| compound | space group | system | functional | remark | κl,b (300 K, BTE, r2SCAN, mass substitution on one element) [W/(m·K)] | c-axis lattice thermal conductivity at room temperature from the Boltzmann transport equation in r2SCAN with the atomic mass of one element altered [W/(m·K)] |
|---|---|---|---|---|---|---|
| Cu3SbTe4 | I-42m | temperature: 300, mass of: Te, mass: 55.5 | Boltzmann equation in r2SCAN, with Te's mass set to 55.5 | without scattering by electrons; metallic, and in good metals electrons carry most of the heat; the lattice part leaves out scattering by electrons, so may be too high | 7.94 | 6.41 |
| BaW2O6 | Cmcm | temperature: 300, mass of: Ba, mass: 1.0 | Boltzmann equation in r2SCAN, with Ba's mass set to 1 | without scattering by electrons; metallic, and in good metals electrons carry most of the heat; the lattice part leaves out scattering by electrons, so may be too high | 15.14 | 31.80 |
| K2MnCr2S6 | C2/m | temperature: 300, mass of: K, mass: 300.0 | Boltzmann equation in r2SCAN, with K's mass set to 300 | without scattering by spins | 7.16 | 1.72 |
| In4BiP3 | Amm2 | temperature: 300, mass of: Bi, mass: 74.9 | Boltzmann equation in r2SCAN+rVV10, with Bi's mass set to 74.9 | without scattering by electrons; metallic, and in good metals electrons carry most of the heat; the lattice part leaves out scattering by electrons, so may be too high | 8.67 | 8.40 |